DFT results

Within HSE06, N on P's site next to a vacancy of Ga in zinc-blende GaP (F-43m) (in its lowest form at each charge) (remark: it may have changed its form; not checked against measurements) is found to have a transition level above the valence band top at -2% biaxial strain in the (001) plane in the most favourable orientation (-2/-3) of 1.064 eV.